First-principles data

rev-vdW-DF2//r²SCAN+rVV10 predicts that the reaction [C6H6N]* + HfCp(OMe)3 → OMe* + [C6H6N]Hf(C5H5)(OMe)2 (HfCp(OMe)3 = (cyclopentadienyl)trimethoxohafnium) at a full inhibitor layer of aniline (bound by aniline → C6H6N* + ½ H2; 5.4 per nm²) on Cu(111) (clean surface) (1.48 nm² cell) (remark: not checked against measurements; a surface atom is drawn up, over an unknown barrier) has a ΔE, separated reactants → separated products of 1.75 eV.
rev-vdW-DF2//r²SCAN+rVV10 gives the reaction [C4H12NSi]* + RuCpEt(CO)2 → [C4H12NSi]Ru(C5H5)Et(CO)* + CO (RuCpEt(CO)2 = dicarbonyl(cyclopentadienyl)(ethyl)ruthenium) at a full inhibitor layer of bis(dimethylamino)dimethylsilane (bound by SiMe2(NMe2)2 + H* → SiC4H12N* + C2H7N; 2.1 per nm²), less one molecule per cell, on a-SiO2 with an OH site density of 4.1 sites/nm² (1.45 nm² cell) (remark: not checked against measurements; one patch of a glass that a learned potential made; the reference layer relaxed to a lower form; the slab has a lower form) an adsorbed-product state energy with respect to the isolated reactants of 1.25 eV and a ΔE, separated reactants → separated products of 1.43 eV.
rev-vdW-DF2//r²SCAN+rVV10 predicts that the reaction [C4H9S]* + RuCpEt(CO)2 → [C4H9S]Ru(C5H5)Et(CO)* + CO (RuCpEt(CO)2 = dicarbonyl(cyclopentadienyl)(ethyl)ruthenium) at a full inhibitor layer of butanethiol (bound by BuSH → C4H9S* + ½ H2; 5.6 per nm²), less one molecule per cell, on TiN (100), bare (1.78 nm² cell) (remark: not checked against measurements; other bonds change too; the reference layer relaxed to a lower form) has a ΔE, separated reactants → separated products of 2.11 eV.
rev-vdW-DF2//r²SCAN+rVV10 predicts that the reaction Hf(NMe2)4 → HfC8H24N4(H)* (in which the surface's O-H bond parts, with what it took from the surface in brackets; Hf(NMe2)4 = tetrakis(dimethylamido)hafnium) at a full inhibitor layer of benzoic acid (bound by PhCOOH + OH* → C7H5O2* + H2O; 5.0 per nm²), less one molecule per cell, on amorphous HfO2 with 6.7 OH per nm² (1.19 nm² cell) (remark: not checked against measurements; one patch of a glass that a learned potential made) has an adsorbed-product state energy with respect to the isolated reactants of -0.01 eV.
optB88-vdW//r²SCAN+rVV10 gives the reaction MoO2(acac)2 → MoO(acac)2* + O* (MoO2(acac)2 = bis(acetylacetonato)dioxomolybdenum) at a full inhibitor layer of butanethiol (bound by BuSH → C4H9S* + ½ H2; 6.1 per nm²), less one molecule per cell, on W(110) (clean surface) (1.48 nm² cell) (remark: not checked against measurements; the inhibitors move aside, over an unknown barrier; the reference layer relaxed to a lower form) an adsorbed-product state energy with respect to the isolated reactants of 1.46 eV.
optB88-vdW//r²SCAN+rVV10 gives the reaction RuO4 → RuO3* + O* at a full inhibitor layer of butanoic acid (bound by nPrCOOH → C4H7O2* + ½ H2; 6.3 per nm²) on Ru(0001) (clean surface) (1.57 nm² cell) (remark: not checked against measurements; the inhibitors move aside, over an unknown barrier) an adsorbed-product state energy with respect to the isolated reactants of -2.74 eV.
HSE06-D3(BJ)//r²SCAN+rVV10 gives the reaction Ru(EtCp)2 → C14H17Ru* + H* (by C-H scission; Ru(EtCp)2 = bis(ethylcyclopentadienyl)ruthenium) at a full inhibitor layer of bis(dimethylamino)dimethylsilane (bound by SiMe2(NMe2)2 + H* → SiC4H12N* + C2H7N; 2.0 per nm²) on amorphous MoO3 slab with a surface OH density of 4.1 per nm², modeling the native oxide on molybdenum (1.46 nm² cell) (remark: not checked against measurements; one patch of a glass that a learned potential made) an adsorbed-product state energy with respect to the isolated reactants of -0.27 eV.